Task: estimate the a collision-limit estimate on ωB97M(2)//PBE0-D3(BJ) result for the gas-phase reaction InMe → In + Me (remark: not checked against measurements; spin-orbit coupling is treated only roughly).
Answer: upper-limit estimate of log10(k<sub>∞</sub> / s⁻¹) at T = 200 °C -8.4, upper-limit estimate of log10(k<sub>∞</sub> / s⁻¹) at T = 300 °C -4.2 and upper-limit estimate of log10(k<sub>∞</sub> / s⁻¹) at T = 400 °C -1.2

Q: What does HISS give for interstitial O in amorphous In2O3 (at a site where it rests at charge 0 as a peroxide ion, with O bonded to In at 2.23 Å, In at 2.31 Å, In at 2.49 Å, and O bonded to In at 2.16 Å, In at 2.43 Å) (remark: a learned potential made the glass; not checked against measurements, and a related check on crystals missed; a single hole may be bound too weakly; one site in one model)?
A: The effective electron correlation energy (U) is -0.79 eV.

Q: What does LDA give for Hf<sub>0.5</sub>Zr<sub>0.5</sub>O<sub>2</sub>:Zn (Pca2₁, 3.12% cation-site substitution, 1.56% of O sites vacant for charge balance) (no applied stress, one SQS realization with cell contents Zr<sub>16</sub>Hf<sub>15</sub>ZnO<sub>63</sub>) (remark: not checked against measurements)?
A: The VRH bulk modulus is 221 GPa and the shear modulus G (VRH) is 106 GPa.

Q: What does HSE06 on r2SCAN geometries give for an H atom (neighbours Ga at 1.58 Å (which has 3 O), Zn at 1.65 Å (2 O); nearest O at 2.28 and 2.39 Å; H at 2.25 Å) at an O vacancy holding two H (charge 0; as two H on metals; the missing O was bonded to 1 In, 1 Ga and 1 Zn; nearest metals Zn at 1.5 Å, Ga at 2.0 Å, In at 2.2 Å, Ga at 2.8 Å and Zn at 3.7 Å) in amorphous In-Ga-Zn oxide (In:Ga:Zn = 2:1:1) (remark: such values missed their lab check, which had only other elements; a learned potential made the glass)?
A: The quadrupolar coupling C_Q(²H) is 0.092 MHz and the asymmetry parameter of the nuclear quadrupole interaction is 0.27.

Q: What does r2SCAN on geometries relaxed in each spin give for gaseous Ti(C7H7)(C5H4Me) (C7H7 has SMILES C1=CC=C[CH-]C=C1) (from the crystal with space group P21/c, 4 formula units per primitive cell, hypothetical packing copied from the Zr analogue)?
A: The energy of the S = 1 state relative to the S = 0 state is 103 kJ/mol.

Q: What does HSE06 ΔSCF on r2SCAN geometries give for the V<sub>Hf</sub> defect in hafnon (HfSiO<sub>4</sub>) (charge -2, atom: O with 1 O at 1.49 Å, 1 Si at 1.71 Å and 1 Hf at 2.35 Å, 2.3 Å from the defect) (remark: such values missed their lab check)?
A: The O 1s core-level shift relative to the perfect crystal is 2.01 eV.

Task: estimate the RPBE result for GeH4 adsorbed on bare C54-TiSi2(001) (coverage 0.64 per nm², reacted: split into GeH3 (on Si and Ti) and H (on Si and Ti), 1 Ge-H bond opened) (remark: not checked against measurements; the thin slab distorts; the surface is metastable, as it has a lower form; other products may be lower).
Answer: reactive adsorption energy from the gas (negative if exothermic) -0.68 eV

Q: What does HSE06 give for the P<sub>Ge</sub> defect in rutile GeO<sub>2</sub> (P4<sub>2</sub>/mnm)?
A: The d<sub>NN</sub>(P–O) at q = +1 is 1.72 Å and the P dopant offset from the lattice site at q = +1 is 0.00 Å.

Q: What does optB88-vdW//rev-vdW-DF2 give for the reaction CO2* → CO* + O* on N-terminated ε-TaN(10-11) (remark: the same calculation in rev-vdW-DF2 missed its lab check)?
A: The E<sub>a</sub> from the adsorbed reactant is 0.09 eV and the transition-state energy referenced to the vapour-phase reactant is -2.52 eV.

Q: What does r²SCAN give for the Ir<sub>i</sub> defect in zinc-blende GaAs (F-43m) (total spin moment of 1 μB in the +2 charge state and 2 μB in the +1 charge state) (remark: the spin is unsure; this method missed its lab check)?
A: The transition level ε(2+/+) measured from the VBM is 0.09 eV and the transition level ε(2+/+) measured down from the CBM is 0.87 eV.

Task: estimate the r²SCAN result for Mn on Au's site in Au (Fm-3m).
Answer: ΔV<sub>rel</sub>, 216-site supercell -1.9 Å3, d<sub>min</sub>(defect–Au) 2.88 Å, Q<sub>Bader</sub>(Mn), defect atom 1.12 e and local magnetic moment of the Mn defect atom, positive when parallel to the cell's total moment 4.34 Bohr magnetons

Task: estimate the HSE06 on r2SCAN+rVV10 geometries result for (La, Ta)-codoped t-HfO<sub>2</sub> (P42/nmc) with dopants on 6.25% and 6.25% of cation sites, respectively (no applied stress, one SQS realization with cell contents Hf<sub>28</sub>La<sub>2</sub>Ta<sub>2</sub>O<sub>64</sub>) (remark: not checked against measurements; the tetragonal cell is distorted, and is tetragonal only on average).
Answer: HOMO energy relative to the polar Pca2_1 phase, anion-aligned -0.09 eV and CBM relative to the polar Pca21 phase's CBM, anion-aligned 0.06 eV

Task: estimate the r²SCAN result for ZnO (P6<sub>3</sub>mc) (B4 structure, fully relaxed (pure) shear in the (11-22)[-1-123] system) (remark: on a coarse k-mesh that may miss the band edges).
Answer: E<sub>g</sub> at σ<sub>max</sub>(r2SCAN) 1.09 eV

Q: What does PBEsol ΔSCF on r2SCAN+rVV10 geometries give for a C atom (bonded to 2 H, N and C; one of 3 alike) of intact adsorbed Hf(NEtMe)4 on bare monoclinic-phase HfO<sub>2</sub> (-111) substrate (0.76 nm⁻² coverage) (remark: its lab check passed, but had no case like this)?
A: The BE(C 1s) relative to E<sub>vac</sub> of the surface prior to adsorption (single-line experimental calibration) is 290.54 eV.

Task: estimate the rev-vdW-DF2 result for CCHCHCHCCHCH<sub>2</sub>CO* dissociation to CCHCHCHCCCH<sub>2</sub>CO* + H* at the (211) surface of rhodium (remark: this method missed its lab check).
Answer: E<sub>a</sub> from the adsorbed reactant 0.56 eV

Q: What does HSE06 give for a nearest-neighbor As<sub>Si</sub>–H<sub>i</sub> pair in alpha-quartz SiO<sub>2</sub> (charge -1, spin 1/2, about C1 symmetry, nucleus: O with 1 Si at 1.58 Å and 1 As at 1.98 Å, 1.98 Å from the atom with the most spin) (remark: this charge is never the stable one)?
A: The p-projected spin magnetization within the atom's PAW sphere is 0.030 electrons.

Q: What does B2GP-PLYP-D3(BJ)//ωB97X-D3(BJ) give for the gas-phase dissociative ionization e⁻ + Sc(OMe) → Sc⁺ + OCH3 + 2 e⁻ (remark: not checked against measurements; spin-contaminated)?
A: The thermochemical threshold E<sub>th</sub>(0 K) is 10.99 eV.

Q: What does r2SCAN+SOC + Boltzmann transport with a constant relaxation time give for luberoite (Pt<sub>5</sub>Se<sub>4</sub>) (r2SCAN cell and atomic positions, with c > a > b) (remark: the same calculation in r2SCAN missed its lab check on Hall coefficients for a constant mean free path)?
A: The directional mean of the ordinary Hall coefficient for ω<sub>cτ</sub> ≪ 1 at 295 K (R<sub>H</sub> < 0 for electrons) is 0.255 ×10⁻¹⁰ m³/C.

Task: estimate the PBEsol result for Al substituting for Ir at the Σ5 (310)[001] symmetric tilt grain boundary in IrAl with the CsCl structure (0.85 nm² per antisite atom) (remark: not checked against measurements).
Answer: minimum segregation energy over all sites, relative to a substitutional site in bulk IrAl (negative if bound) -1.66 eV

Task: estimate the r²SCAN result for the Σ65 (970)[001] symmetric tilt grain boundary in bcc Mo (remark: not checked against measurements).
Answer: W<sub>sep</sub> 4.84 J m⁻²

Q: What does ωB97X-D3(BJ) give for the transition state of the gas-phase reaction CH3CH2SH + cyclo[OSiH2OSiH2OSiH2] → CH3CH2SSiH2OSiH2OSiH2OH (singlet path; second reactant: a molecular model of a siloxane ring of three Si; surface modeled: silica)?
A: The imaginary frequency magnitude is 421 cm^-1 and the sum of Hirshfeld charges on the atoms of the first reactant is 0.00 e.

Q: What does LAK give for LaAuAl (Pnma) (r2SCAN structure, axes b < c < a)?
A: The ρλ along the a axis at constant λ is 16.8 ×10⁻¹⁶ Ω m², the (ρ₀λ)_b, constant mean free path is 17.0 ×10⁻¹⁶ Ω m², the ρ₀λ product along c (constant mean free path approximation) is 21.0 ×10⁻¹⁶ Ω m² and the constant-mean-free-path ρλ (harmonic mean over the three principal axes) is 18.1 ×10⁻¹⁶ Ω m².

Q: What does RPBE ΔSCF on r2SCAN+rVV10 geometries give for an N atom (in C8H23N4Zr; bonded to 2 C and Zr) of reacted Zr(NMe2)4 (split into C8H23N4Zr (on W) and H (on W)) on clean W(110) surface (0.88 nm⁻² coverage) (remark: not checked against measurements; other products may be lower; the hole is probably overscreened in this small cell; a charge-transfer final state, so the main line may lie higher)?
A: The N 1s core-level shift with respect to N bound to 2 C and Zr in gaseous TDMAZ after adding the adsorbate-free surface's work function is 0.16 eV.

Q: What does optB88-vdW//rev-vdW-DF2 give for the formation of Al(N(CH<sub>3</sub>)<sub>2</sub>)* and I* from Al(N(CH<sub>3</sub>)<sub>2</sub>)I* on the Al-terminated (110) facet of Al<sub>3</sub>Ta (remark: this method puts whole depositions too far uphill)?
A: The Δ<sub>r</sub>E for separately adsorbed species is 0.65 eV.